compound  case  method  remark  adsorption energy relative to the isolated gas-phase atom (positive = exothermic) [eV]
a single Cu adatom on bare TiN(100)  unreacted with the surface  RPBE  the same calculation in r2SCAN+rVV10 missed its lab check  1.30
individual rhodium atom adsorbed on Si(111) whose outermost atoms are each terminated by one hydrogen atom  any adsorbate–surface reaction included  DFT-PBEsol  the same calculation in r2SCAN+rVV10 missed its lab check; it reacts with the surface, and a lower structure may well be missing  5.76
single Au adatom on hydroxylated α-Al2O3(0001), with 15.3 bridging OH per nm²  prior to any reaction with the substrate  r2SCAN+rVV10  this method missed its lab check  1.02
single Mo adatom on β-Si3N4(0001) with 6.0 Si-H and 6.0 NH per nm²  any adsorbate–surface reaction included  DFT-PBEsol  the same calculation in r2SCAN+rVV10 missed its lab check; it reacts with the surface, and a lower structure may well be missing  1.36
a single Ir adatom on Ge(100)-(2×1), with one H on each dimer atom  including any reaction with the surface  rev-vdW-DF2  the same calculation in r2SCAN+rVV10 missed its lab check; it reacts with the surface, and a lower structure may well be missing  5.67
isolated W adatom on the clean (010) surface of NiSi (space group Pnma, shortest axis b)  any adsorbate–surface reaction included  r2SCAN+rVV10  this method missed its lab check; it reacts with the surface, and a lower structure may well be missing; the thin slab distorts; the surface is metastable, as it has a lower form  6.83
single Mn adatom on monolayer WS2  prior to any reaction with the substrate  r2SCAN+rVV10  this method missed its lab check  0.65
a single Ti adatom on Ru(0001), with a full layer of H in fcc hollows  including any reaction with the surface  r2SCAN+rVV10  this method missed its lab check; it reacts with the surface, and a lower structure may well be missing  4.93